Simulation summary

Crystal  Symmetry  Case  Functional  Remark  Result
amorphous In-Ga oxide (In:Ga = 1:5)  -  O atom (bonded to 3 Ga at 1.86 to 2.09 Å), defect-free, quenched sample 4  r2SCAN with semicore states  such values missed their lab check; a learned potential made the glass  ¹⁷O NMR quadrupolar coupling parameter C_Q 7.05 MHz
amorphous In-Ga mixed oxide with a molar In-to-Ga ratio of 2:1  -  O atom (neighbours Ga at 1.82 Å (which has 4 O), Ga at 1.93 Å (5 O), In at 2.09 Å (6 O); 2.7 Å from the defect) at an O vacancy holding one H (charge -1; as H on metal; the missing O was bonded to 1 In and 2 Ga; nearest metals Ga at 1.7 Å, Ga at 1.9 Å, In at 1.9 Å, In at 3.2 Å and In at 3.3 Å)  r²SCAN  such values missed their lab check; a learned potential made the glass; it may ionize in a larger cell; metals trap two of the electrons, and in HSE06 such forms are almost never as stable as charge +1  ¹⁷O NMR quadrupolar coupling parameter C_Q 5.39 MHz; quadrupole asymmetry parameter η 0.17
single S atom inserted into amorphous Ta4N5  -  single cell, lowest-energy site, Ta neighbors at 2.38, 2.46, 2.53 and 2.90 Å  r²SCAN  a most stable site has a host atom moved to another place, and a lower one may have been missed; a learned potential made the glass  lowest of the three S vibrational frequencies with host atoms fixed 229 cm⁻¹; middle of the three S normal-mode frequencies in a rigid host 298 cm⁻¹; wavenumber of the highest of three localised sulfur modes in a rigid host 440 cm⁻¹
reaction Ru(C6H6)(chd)* → Ru(cyclo[CCHCHCHCHCH])(chd)* + H* on Al-terminated RuAl(100) precovered with 14.9 Al per nm²  -  1.61 nm² cell, chd: 1,3-cyclohexadiene  rev-vdW-DF2  this method missed its lab check on clean surfaces' barriers; the layer is metastable  forward activation barrier from the adsorbed reactant 1.05 eV; apparent activation barrier, referenced to the gas-phase reactant 0.22 eV
clean monoclinic HfO2(-111) slab  -  N atom (in C6H18N3Zr; bonded to 2 C and Zr) of the adsorbed product of the step Zr(NMe2)4 → Zr(NMe2)3* + NMe2*, adsorbate coverage of 0.76 per nm²  r2SCAN ΔSCF on r2SCAN+rVV10 geometries  not checked against measurements; the product may have lower forms  core-level shift (CLS) of N 1s relative to N with 2 C and one Zr as bonded neighbours in the isolated Zr(NMe2)4 molecule 0.21 eV; initial-state contribution to the N 1s core-level shift relative to N bonded to 2 C and Zr in gas-phase Zr(NMe2)4 1.19 eV; ΔBE_FS(N 1s) vs. N bonded to 2 C and Zr in gas-phase Zr(N(CH3)2)4 -0.98 eV
(110)-oriented CuCl surface  -  top Cu atom (originally bonded to 3 Cl) carrying 1 NH3, in-plane supercell area: 1.60 nm2  r2SCAN+rVV10  the whole slab distorted, so it may not be the real surface  q_Bader(Cu) 0.64 e; overall QTAIM (Bader) charge of the ligands 0.13 e; outward displacement Δz of the copper atom 0.46 angstrom; bond length from the Cu atom to its nearest bonded surface atom 2.23 angstrom; remaining surface coordination of the Cu atom, ligands excluded 3
rutile TiO2  P4_2/mnm, #136  nickel-on-titanium substitution, M_tot = 1 μ_B at q = -1, M_tot = 2 μ_B at q = -2  DD-r2SCAN  depends on the cell's size  transition level ε(2-/-) measured from the VBM 0.84 eV; transition level ε(2-/-) measured down from the CBM 2.63 eV
a-Al2O3 (7.2 OH/nm²)  -  C atom (bonded to H and 2 C; one of 5 alike) of intact adsorbed benzaldehyde, adsorbate coverage of 0.90 per nm²  r2SCAN ΔSCF on r2SCAN+rVV10 geometries  not checked against measurements; one small patch, and a learned potential made the glass; the surface is metastable, as it has a lower form; less sure, as electrons probably drifted into a level that the hole pulls down  core-level C 1s binding-energy shift (relative to C bonded to H and 2 C in gaseous benzaldehyde, a mean over 5 such atoms) -0.04 eV; final-state (screening) part of the C 1s shift (relative to C bonded to H and 2 C in gaseous benzaldehyde, a mean over 5 such atoms) -0.88 eV
gaseous SiF3(OCH2CF3)  -  name: trifluoro(2,2,2-trifluoroethoxy)silane  binary-encounter-Bethe (BEB) theory on G0W0 levels//ωB97X-D3(BJ)  not checked against measurements  ⟨σ_ion v⟩ for Maxwellian electrons at kT_e = 2 eV 3.5e-17 m³/s; ⟨σ_ion v⟩ for Maxwellian electrons at kT_e = 3 eV 5.8e-16 m³/s; ⟨σ_ion v⟩ for Maxwellian electrons at kT_e = 5 eV 6.7e-15 m³/s; ⟨σ_ion v⟩ for Maxwellian electrons at kT_e = 10 eV 5.6e-14 m³/s
ZnO(10-10) (wurtzite, clean surface)  -  C atom (in C4H10N; bonded to 3 H and C; one of 2 alike) of the adsorbed product of the step SiH2(NEt2)2 → SiH2(NEt2)* + NEt2*, adsorbate coverage of 0.75 per nm²  PBEsol ΔSCF on r2SCAN+rVV10 geometries  not checked against measurements; the product may have lower forms  core-level C 1s binding-energy shift relative to C bonded to 3 H and C in gaseous SiH2(NEt2)2 -0.44 eV
F on O's site in amorphous In-Zn oxide (In:Zn = 1:5)  -  at an O site originally bonded to Zn at 1.98 Å, Zn at 2.01 Å, In at 2.16 Å, In at 2.23 Å  r²SCAN  a learned potential made the glass; not checked against measurements; one site in one model  Fermi level, counted upwards from the conduction band minimum, at which the ion takes two electrons and parts into a neutral O vacancy and a distant ion (charge +1) 0.94 eV
zinc blende GaP  -  gallium-on-phosphorus antisite, charge 0, spin 1, about C3v symmetry, nucleus: P with 4 Ga at 2.36 Å, 7.72 Å from the atom with the most spin, mean of 6 alike  DD-PBE0 on HSE06 geometries  the ground state is unsure  atomic spin population (Voronoi partitioning) 0.019 electrons
bare bixbyite In2O3(111)  -  C atom (bonded to 3 H and C) of intact adsorbed EtSH, coverage 0.56 per nm²  HSE06 ΔSCF on r2SCAN+rVV10 geometries  not checked against measurements; at best metastable, as a reacted form is lower  C 1s CLS (reference: C bonded to 3 H and C in gas-phase C2H5SH) -0.29 eV
SiF3-Si(GeH3)3 SiGe cluster model with its Si-Si bond oxidized by HO2⁻ in aqueous solution  -  3 additional explicit water molecules, 1 M etchant, stepwise oxidation  PBE0-D3(BJ)/SMD//B3LYP-D4  this method missed its lab check; another path, with a much lower barrier, may be taken instead  Gibbs free energy barrier at 25 °C (largest rise from the reactants or any preceding minimum) 31.9 kJ/mol; log10(k_Eyring/s⁻¹) per bond at 25 °C with 1 mol/L etchant 7.2
V_O with added Cl near the a-HfO2/a-SiO2 interface  -  within non-crystalline HfO2, 2.7 Å from interface no. 1  HSE  one site in one model; a metastable level; involves a charge at which the stack's own anions bond to each other; this method missed its lab check  ε(+3/+2) − E_VBM, a-HfO2 1.04 eV
Rh  Fm-3m, #225  cleavage fracture on a (111) plane decorated with Se_Rh substitutional defects, Se coverage 4.0 atoms nm⁻² or 1 per 4 primitive 1×1 cells, no net cell charge, cleavage through a 2.19 Å interlayer gap  r2SCAN+rVV10 on r2SCAN geometries  the same calculation in r2SCAN missed its lab check; r2SCAN probably overstates the clean faces' magnetism  change in relaxed work of separation per Se atom (bulk-to-surface segregation energy, negative if embrittling) -2.15 eV; relative change in relaxed W_sep vs. the pure crystal -25.9 %